Simulation summary

r²SCAN predicts that MnYSi in #129 has a mean atomic volume of 19.3 Å³ per atom.
r²SCAN predicts that the (0001) surface of Pt2Hf7N6 in P-3m1 has a F adsorption energy (r2SCAN) of 0.23 eV.
HSE06 predicts that ReCl$_3$ in #166 has a computed E$_g$ (direct) of 1.56 eV and a computed band gap including spin-orbit coupling of 1.47 eV.
r²SCAN+rVV10 predicts that KGe$_3$P$_3$ in #62 has a modulus of elasticity in shear of 17 GPa and a Young's modulus of 39 GPa.
r²SCAN+rVV10 gives In$_2$Sc$_2$Bi$_2$S$_9$ in #11 a mean atomic volume of 23.1 Å³ per atom.
r²SCAN+U+rVV10 gives the (211) surface of NaCu3O4 in Pm-3n a surface formation energy of 1.27 J/m^2.
r²SCAN gives the (310) surface plane of Pd$_{12}$Ta in #204 a work function Φ of 4.93 eV.
r²SCAN gives the (0001) surface plane of Sn$_5$Pt$_8$Rh$_{15}$ in #166 a surface formation energy of 1.20 J/m^2.
r²SCAN predicts that alpha-Sr2VO4 in I4/mmm has a density ρ of 5.27 g/cm³, a cohesive energy of the solid of 5.85 eV atom⁻¹ and a DOS(E$_F$) of 0.26 per eV per atom.
r²SCAN+rVV10 gives SnTi$_9$KSb$_{10}$ in #191 a density ρ of 5.89 g/cm³, an energy relative to the most stable decomposition products of 79 meV atom⁻¹, a cohesive energy of the solid of 4.13 eV atom⁻¹ and a DOS(E$_F$) of 0.58 per eV per atom.
r²SCAN+rVV10 predicts that the (0001) surface plane of Na$_6$SeS$_5$ in #189 has a surface formation energy of 0.50 J/m^2.
derived from HSE06, and from the study of a defect (r²SCAN, against HSE06's band edges) gives an interstitial hydrogen atom in ErBO$_3$ in #167 (remark: 4f levels left out) a H⁺ formation energy at the hydrogen donor level of 2.13 eV.